Computed values

- anatase TiO$_2$ co-doped with 1 P on Ti and 1 N on O sites per 8 formula units, space group P1, fully optimized lattice, most stable atomic arrangement found, axes referred to ideal anatase with a ≤ b: DFT-LDA (remark: not checked against measurements; the cell is polar, so this may be a frozen ferroelectric's response; includes local shifts around the defects) ionic dipole moment per unit volume from formal charges 20.4 μC/cm²
- rutile-type TiO$_2$ with 1 substitutional N on the O sublattice and 1 interstitial H per 16-formula-unit cell, energetically most favorable arrangement found, stress-free monoclinic cell (Cm), referred to ideal rutile axes with a ≤ b: DFT (PBEsol) (remark: not checked against measurements; the rutile cell can't hold a distortion that may lower it; the cell is polar, so this may be a frozen ferroelectric's response; undoped rutile TiO2 comes out much too soft; includes local shifts around the defects) ionic dipole moment per unit volume from formal charges 11.1 μC/cm²
- TiO$_2$ in its rutile form, (110) film clamped to the lattice of RuO2, space group Cmm2, the ideal rutile cell's axes a ≤ b: DFT (PBEsol) (remark: not checked against measurements; the cell is polar, so this may be a frozen ferroelectric's response; undoped rutile TiO2 comes out much too soft) ionic dipole moment per unit volume from formal charges 35.1 μC/cm²
- rutile TiO2 with 2 Al for Ti and 1 O vacancy in 16 formula units, lowest arrangement found, (101) film at 0% biaxial strain, space group Fmm2, the ideal rutile cell's axes: DFT-LDA (remark: not checked against measurements; functionals give different space groups; for one orientation of the dopants; the cell is polar, so this may be a frozen ferroelectric's response; undoped rutile TiO2 comes out much too soft; includes local shifts around the defects) ionic dipole moment per unit volume from formal charges 7.9 μC/cm²
- perovskite SrTiO$_3$ with 1 Y_Ti and 1 Ta_Ti substitutions in 4 formula units, zero-stress geometry in P1, lowest-energy atomic arrangement found, axes chosen so that a$_{pc}$ ≤ b$_{pc}$ ≤ c$_{pc}$: DFT (PBEsol) (remark: not checked against measurements; the cell is polar, so this may be a frozen ferroelectric's response; omits the quantum motion that keeps real SrTiO3 non-polar; includes local shifts around the defects) ionic dipole moment per unit volume from formal charges 21.0 μC/cm²
- rutile TiO$_2$ with 2 Ti replaced by Nd and 1 oxygen vacancy in a supercell of 16 formula units, lowest-energy config. found, stress = 0, SG P1, ideal rutile axes, a ≤ b: DFT (PBEsol) (remark: not checked against measurements; the rutile cell is partly reconstructed; the rutile cell can't hold a distortion that may lower it; the cell is polar, so this may be a frozen ferroelectric's response; undoped rutile TiO2 comes out much too soft; includes local shifts around the defects) ionic dipole moment per unit volume from formal charges 12.5 μC/cm²
- (La, Sb) co-doped rutile TiO$_2$ with 1 La and 1 Sb on Ti sites in 8 formula units, lowest-energy config. found, stress = 0, SG C2, ideal rutile axes, a ≤ b: DFT-LDA (remark: not checked against measurements; the rutile cell is partly reconstructed; functionals give different forms of the rutile cell; the cell is polar, so this may be a frozen ferroelectric's response; undoped rutile TiO2 comes out much too soft; includes local shifts around the defects) ionic dipole moment per unit volume from formal charges 8.4 μC/cm²
- rutile-type TiO$_2$ with 1 substitutional Nd on the Ti sublattice and 1 interstitial H per 8-formula-unit cell, lowest-energy config. found, stress = 0, SG P1, ideal rutile axes, a ≤ b: r2SCAN+rVV10 (remark: not checked against measurements; the rutile cell is partly reconstructed; the cell is polar, so this may be a frozen ferroelectric's response; undoped rutile TiO2 comes out much too soft; includes local shifts around the defects) ionic dipole moment per unit volume from formal charges 23.1 μC/cm²
- a (001) superlattice of perovskite SrTiO3 and BaZrO3, 3 and 1 cation planes in turn, stress-free, space group Pc, pseudocubic axes a ≤ b: r2SCAN+rVV10 (remark: not checked against measurements; the cell is polar, so this may be a frozen ferroelectric's response; omits the quantum motion that keeps real SrTiO3 non-polar) ionic dipole moment per unit volume from formal charges 18.5 μC/cm²
- TiO$_2$ in its rutile form, (111) film at -2% biaxial strain, space group Cm, the ideal rutile cell's axes a ≤ b: DFT (PBEsol) (remark: not checked against measurements; functionals disagree on whether it's polar; the cell is polar, so this may be a frozen ferroelectric's response; its symmetry isn't settled; undoped rutile TiO2 comes out much too soft) ionic dipole moment per unit volume from formal charges 6.2 μC/cm²
- perovskite SrTiO$_3$ with 2 substitutional Ta_Ti and 1 V_Sr in 8 formula units, zero-stress geometry in P2, lowest-energy atomic arrangement found, axes chosen so that a$_{pc}$ ≤ b$_{pc}$ ≤ c$_{pc}$: DFT-LDA (remark: not checked against measurements; the cell is polar, so this may be a frozen ferroelectric's response; omits the quantum motion that keeps real SrTiO3 non-polar; includes local shifts around the defects) ionic dipole moment per unit volume from formal charges 10.0 μC/cm²
- PbHfO$_3$ (perovskite), space group R3c, zero stress, pseudocubic axes with a ≤ b ≤ c: DFT (PBEsol) (remark: not checked against measurements; the cell is polar, so this may be a frozen ferroelectric's response) ionic dipole moment per unit volume from formal charges 36.1 μC/cm²